Simulation summary

- Ga2Au2Sb(0001) surface [No. 194], 19.2 Å thick film: PBEsol work function 4.22 eV
- Ge4SSe3 [No. 36], 2D sheet, 2 monolayers: LDA hole mass (harmonic mean over directions) 0.279 m_e
- Al2Cu4NiTi [No. 47], Ge substituting for Al (next to 2 Al, 8 Cu and 2 Ti), +1% equibiaxial strain parallel to (010), a {100} plane of the underlying tetragonal lattice, Ge doping level 25%: PBEsol density of states within about 0.4 eV of the Fermi level 0.574 states/eV per atom
- Ti2ZrTe6 [No. 162], In substituting for Ti, 1/6 substitution: MACE-MPA-0 (machine-learned potential) (remark: doubtful: it includes the strain energy of another functional's geometry) substitution energy 2.25 eV
- BiAsSe [No. 62], Sn substituting for As, 1/8 substitution: HSEsol density of states within about 0.4 eV of the Fermi level 0.146 states/eV per atom
- Pb2RbBr5 [No. 140], neutral interstitial F, relative to the pure elements, supercell of 32 atoms: r²SCAN formation energy -0.73 eV
- Al5V(10-10) surface [No. 182], 12.6 Å thick film: r2SCAN+D3(BJ) (remark: doubtful) work function 3.87 eV
- CuPdCa3, (010)-oriented slab, slab thickness of about 8 Å, surface indexed in the ordered cell: r²SCAN work function 2.92 eV
- TiPt4Pd3Si8 [Pm], neutral Si vacancy (site 7 of 8), 32-atom cell, from the pure elements: optPBE-vdW (remark: doubtful: it includes the strain energy of another functional's geometry) formation energy 0.78 eV
- Ga4In2P5As [No. 156], Pb substituting for Ga (site 2 of 4), doped with 25% lead: PBEsol (remark: doubtful) net spin moment of the cell 0.471 μB, largest spin moment on one atom 0.100 μB
- V2WTaS8 [No. 25], Sb substituting for vanadium (site 1 of 2), 1/4 substitution: TM (remark: doubtful) net spin moment of the cell 2.27 μB
- InZnNiTi(110) surface [No. 216], 6.6 Å thick film: WC density of states within about 0.2 eV of the Fermi level 0.773 states/eV per atom
- CuB2C8N8 (copper(II) tetracyanoborate) [No. 12], 2D sheet, layer count 1: r2SCAN+D3(BJ)-ATM net magnetic moment 0.05 μB/atom
- Mg2CaZnO4 [Pmm2]: HSE06 (remark: doubtful: it includes the strain energy of another functional's geometry) energy of mixing from MgZnO2 and MgCaO2 in the Pmmn structure 30.67 meV/atom
- Mg4SeTe3(11-20) surface [No. 160], 11.2 Å thick film: HSE06 electron affinity 3.09 eV
- TiTaNbCo9 [P4mm], neutral Co vacancy (next to 8 Co and 4 Nb), 48-atom cell, from the pure elements: r²SCAN (remark: doubtful: it includes the strain energy of another functional's geometry) formation energy 1.88 eV
- Ni4PdSc [No. 216], Zr substituting for Sc, 1/4 substitution: HSE06 substitution energy -0.38 eV
- Pb2HgSr4 [No. 166]: r²SCAN hole mass (harmonic mean over directions) 0.184 m_e
- ZnCdS2 [No. 8], Hg substituting for Cd (site 1 of 2), 1/8 substitution: r2SCAN+rVV10 substitution energy 1.16 eV
- InTi3S6(11-20) surface [No. 148], 11.6 Å thick film: rev-vdW-DF2 work function 5.26 eV
- B20 GaPd(001) surface, 7.3 Å thick film: N12 (remark: doubtful: it includes the strain energy of another functional's geometry) surface energy 1.25 J/m2
- RuCaO4 [No. 80], neutral Ca self-interstitial, relative to the pure elements, supercell of 24 atoms: PBEsol (remark: doubtful) formation energy -3.39 eV
- AlIn7 [No. 225], neutral In vacancy (next to 12 In), cell size N_atoms = 32: r²SCAN (remark: doubtful) density of states within about 0.4 eV of the Fermi level 0.526 states/eV per atom
- NiRu3Y4(100) surface [No. 139], 9.5 Å thick film: HISS work function 3.49 eV